Calculated properties

hybrid DFT (HSE06) run on O on Se's site beside O on Se's site in the same plane in free-standing monolayer 2H-WSe2 (remark: not checked against measurements) finished: binding energy (positive if they attract) (between neutral defects) = -0.06 eV
r²SCAN+rVV10 run on Hf_W with an adjacent S vacancy in freestanding single-layer 2H-WS2 (remark: not checked against measurements) finished: binding energy (positive if they attract) (between neutral defects) = 0.12 eV
rev-vdW-DF2 run on Zr_Mo with an adjacent S vacancy in freestanding single-layer 2H-MoS2 (remark: not checked against measurements) finished: binding energy (positive if they attract) (between neutral defects) = 0.26 eV